First-principles data

transition-state theory on rev-vdW-DF2//r²SCAN+rVV10 run on a-HfO2 (6.7 OH/nm²), reaction O-H* + HfCl4 → O-HfCl3* + HCl at a full inhibitor layer of pinacolborane (bound by HBpin + H* → BC6H12O2* + H2; 3.3 per nm²), 1.19 nm² cell, gas at 10 Pa (remark: not checked against measurements; from a constrained structure, not a true saddle; one patch of a glass that a learned potential made; the true top may be higher; with estimated vibrations) finished: log10 k_fwd (k_fwd in s⁻¹, adsorbed reactant) at 250 °C = -8.7
ωB97M-V//r²SCAN+rVV10 run on a-SiO2 (4.1 OH/nm²), reaction O-H* + Ru(tmm)(CO)3 → O-Ru(CO)3(tmm·H)* (Ru(tmm)(CO)3 = tricarbonyl(trimethylenemethane)ruthenium) at a full inhibitor layer of benzoic acid (bound by PhCOOH + OH* → C7H5O2* + H2O; 3.4 per nm²), less one molecule per cell,, 1.45 nm² cell (remark: not checked against measurements; one patch of a glass that a learned potential made; the slab has a lower form) finished: ETS relative to the separated reactants = 1.01 eV, activation energy Ea referenced to the adsorbed state = 1.90 eV, change in transition-state energy due to the inhibitor (inhibited − uninhibited, most favorable site on each) = 0.88 eV, final-state energy with products adsorbed, relative to reactants at infinite separation = 0.24 eV
rev-vdW-DF2//r²SCAN+rVV10 run on clean Cu(111), reaction Hf(MeCp)2Me2 → Hf(MeCp)Me2* + MeCp* (Hf(MeCp)2Me2 = dimethylbis(methylcyclopentadienyl)hafnium), 1.48 nm² cell (remark: not checked against measurements) finished: reaction energy from the separated reactants to the adsorbed products, with the surface annealed = -0.66 eV
transition-state theory on r²SCAN+rVV10 run on clean Ru(0001), reaction Ru(EtCp)2 → C14H17Ru* + H* (by C-H scission; Ru(EtCp)2 = bis(ethylcyclopentadienyl)ruthenium) at a full inhibitor layer of imidazole (bound by imidazole → C3H3N2* + ½ H2; 4.4 per nm²), 1.57 nm² cell, gas at 10 Pa (remark: not checked against measurements; the inhibitors move aside, over an unknown barrier; the top may be a constrained point on the way into the layer; with estimated vibrations) finished: Arrhenius activation energy referenced to the adsorbed state at 250 °C = 1.80 eV, log10(ν / s⁻¹) of the reaction out of the adsorbed state at 250 °C = 12.8, log10 k_fwd (k_fwd in s⁻¹, adsorbed reactant) at 250 °C = -4.5, log10(k_rev/s⁻¹) at 250 °C = 8.6, decadic logarithm of the reaction probability per incident molecule at 250 °C = -17.5
optB88-vdW//r²SCAN+rVV10 run on clean W(110), reaction HfCl4 → HfCl3* + Cl* at a full inhibitor layer of (tert-butyl)(dimethylamino)dimethylsilane (bound by SiMe2(tBu)(NMe2) → SiC8H20N* + ½ H2; 2.0 per nm²), 1.48 nm² cell (remark: not checked against measurements; from a constrained structure, not a true saddle; the inhibitors move aside, over an unknown barrier; the top may be a constrained point on the way into the layer) finished: ETS relative to the separated reactants = 0.97 eV, change in transition-state energy due to the inhibitor (inhibited − uninhibited, most favorable site on each) = 3.42 eV
transition-state theory on rev-vdW-DF2//r²SCAN+rVV10 run on clean TiN(100) surface, reaction [C5H7O2]* + Ru(cymene)(chd) → [C5H7O2]Ru(cymene)* + chd (Ru(cymene)(chd) = (1,3-cyclohexadiene)(p-cymene)ruthenium) at a full inhibitor layer of acetylacetone (enol) (bound by Hacac → C5H7O2* + ½ H2; 3.4 per nm²), less one molecule per cell,, 1.78 nm² cell, gas at 10 Pa (remark: not checked against measurements; a higher saddle may lie on the way; a spectator ligand has slipped on or left its metal; from a constrained structure, not a true saddle; its electronic state is in doubt; with estimated vibrations) finished: log10 of the net rate per site in s⁻¹ at 150 °C, ignoring competing reactions = -32.0, log10 of the net rate per site in s⁻¹ at 250 °C, ignoring competing reactions = -26.4, log10 of the net rate per site in s⁻¹ at 350 °C, ignoring competing reactions = -22.5
optB88-vdW//r²SCAN+rVV10 run on AlN(0001), with NH2 on three in four of the top Al atoms and NH3 on the rest, carrying the product of RuCpEt(CO)2 → Ru(C5H5)Et(CO)* + CO, reaction Ru(C5H5)Et(CO)* + H2 → RuH(C5H5)(CO)* + C2H6, 1.00 nm² cell (remark: not checked against measurements; other bonds change too; the gaseous product is hardly bound there; the polar slab has an unscreened field; the precursor's own reaction is doubtful) finished: final-state energy with products adsorbed, relative to reactants at infinite separation = -0.49 eV
transition-state theory on rev-vdW-DF2//r²SCAN+rVV10 run on bare TaN(100) (cubic, distorted), MoO2Cl2 adsorbed on a full inhibitor layer of pyridine (bound by pyridine → C5H4N* + ½ H2; 5.2 per nm²), 1.54 nm² cell, gas at 10 Pa (remark: not checked against measurements; the adsorbed precursor is ionized, so this holds only at about one per cell; the ideal slab's distortion is peculiar to this cell; the reference layer relaxed to a lower form; with estimated vibrations) finished: log10(equilibrium coverage) of the molecularly adsorbed species at 400 °C, as a fraction of sites and with reactions neglected = -5.7
transition-state theory on ωB97M-V//r²SCAN+rVV10 run on amorphous MoO3 surface bearing 4.1 OH groups per square nanometer, a model of the native oxide on Mo metal, H2 adsorbed on a full inhibitor layer of butylphosphonic acid (bound by BuPO3H2 + OH* → PC4H10O3* + H2O; 3.4 per nm²), 1.46 nm² cell (remark: r2SCAN+rVV10 missed its lab check on layers' densities and losses; one patch of a glass that a learned potential made; the reference surface relaxed to a lower form) finished: log10 of the rate constant for non-dissociative desorption in s⁻¹ at 150 °C = 12.7, log10 of the rate constant for non-dissociative desorption in s⁻¹ at 250 °C = 12.7, log10 of the rate constant for non-dissociative desorption in s⁻¹ at 350 °C = 12.7, log10 of the rate constant for non-dissociative desorption in s⁻¹ at 450 °C = 12.7